Simulation summary

the (1 1 0) intermetallic Pt$_2$Pd surface (I4/mmm, #139) (7.8 Å film) was studied in LDA, where its E$_{vac}$ − E$_F$ equals 5.82 eV.